{"formula": "Mo3WO12", "sg": "Im-3m", "xc": "r²SCAN", "remark": "doubtful: the cell and its end members may not have kept one structure", "alloy formation enthalpy from the Pm-3m parent compounds WO3 and MoO3 [meV atom⁻¹]": 1.102}
{"formula": "Mo2WO9", "sg": "P-3m1", "xc": "GGA-PBEsol", "remark": "doubtful: the cell and its end members may not have kept one structure", "alloy formation enthalpy from the Pm-3m parent compounds WO3 and MoO3 [meV atom⁻¹]": 1.652}
{"formula": "MoW2O9", "sg": "P-3m1", "xc": "r²SCAN", "remark": "doubtful: it includes the strain energy of another functional's geometry", "alloy formation enthalpy from the Pm-3m parent compounds WO3 and MoO3 [meV atom⁻¹]": 1.384}
{"formula": "MoW3O12", "sg": "Im-3m", "xc": "RPBE", "remark": "doubtful: it includes the strain energy of another functional's geometry", "alloy formation enthalpy from the Pm-3m parent compounds WO3 and MoO3 [meV atom⁻¹]": 1.010}
{"formula": "MoWO6", "sg": "P4/mmm", "xc": "GGA-PBEsol", "remark": "doubtful: it includes the strain energy of another functional's geometry", "alloy formation enthalpy from the Pm-3m parent compounds WO3 and MoO3 [meV atom⁻¹]": 3.063}